| formula | symmetry | case | theory | remark | result | measured |
|---|---|---|---|---|---|---|
| t-zirconia | - | - | GW (G0W0 from PBEsol) | - | calculated maximum bandgap in the neighbourhood of the Fermi energy 5.604 eV; calculated electronic gap between occupied and empty levels 5.604 eV | band gap = 5.8 eV (tetragonal) |
| Ti<sub>2</sub>NbAl<sub>9</sub> | C2/m | - | r2SCAN | - | a-axis lattice constant 9.395 angstrom; cell length b 3.822 angstrom; c 11.47 angstrom | - |
| LaCrS<sub>3</sub> | Pnma | substitutional Sb impurity at the S site (next to 2 Cr), sublattice concentration 1/24 | r2SCAN+rVV10 | doubtful: the moment doesn't fit the electron count, so bands are partly filled on this k-mesh | M<sub>tot</sub> per cell 24.79 Bohr magnetons; maximum spin magnetic moment on a single atom 3.048 Bohr magnetons | - |
| Pb8Se3Te5 | P2/m | neutral Pb vacancy (site 3 of 5), 32-atom cell, from the pure elements | r2SCAN+rVV10 | - | defect formation energy 2.34 eV | - |